{"formula": "tetragonal NaFeP", "sg": "P4/nmm, #129", "case": "(1 0 1) surface, 9.8 Å thin film", "xc": "DFT-r2SCAN", "remark": "doubtful", "maximum site-projected spin moment [Bohr magnetons]": 1.999}
{"formula": "rhombohedral Ru2CoCu4Al", "sg": "R3m, #160", "case": "Pb_{Al}, 1 of 4 replaced", "xc": "DFT (LDA)", "remark": "doubtful: it includes the strain energy of another functional's geometry", "ΔE_sub [eV]": 2.5}
{"formula": "orthorhombic TeO2", "sg": "Ima2, #46", "case": "(1 0 0) surface, 10.4 Å thin film", "xc": "DFT-PBEsol", "remark": "doubtful: the cells may differ in a second way, such as a distortion that only some of them made, so their differences needn't come from the stated change", "CBM depth below vacuum [eV]": 4.2}
{"formula": "SrBiSe2F", "case": "Si substituting for Bi in a sheet, 1 in 4", "xc": "DFT-PBEsol", "remark": "doubtful", "total spin moment ms of the cell [Bohr magnetons]": 0.125, "maximum site-projected spin moment [Bohr magnetons]": 0.033}
{"formula": "tetragonal KMnCl3", "sg": "I4/mcm, #140", "case": "Br_{Cl} (2-fold site), 1 of 24 replaced", "xc": "r²SCAN+rVV10", "calculated largest Eg near the Fermi energy [eV]": 3.582, "calculated occupied-unoccupied gap [eV]": 3.582}
{"formula": "tetragonal Ta6VFe", "sg": "I4/mmm, #139", "case": "(1 0 0) surface, 11.2 Å thin film", "xc": "DFT-r2SCAN", "work function Φ [eV]": 4.7}
{"formula": "CaHCl2", "sg": "P-1", "case": "Se substituting for Cl (site 1 of 2), 1 in 20", "xc": "DFT (LDA)", "total spin moment ms of the cell [Bohr magnetons]": 1, "maximum site-projected spin moment [Bohr magnetons]": 0.830}
{"formula": "tetragonal AgAl4", "sg": "I4/mmm, #139", "xc": "DFT-PBEsol", "remark": "doubtful", "density of states N(E) averaged over approximately EF ± 0.4 eV [states/eV per atom]": 0.341}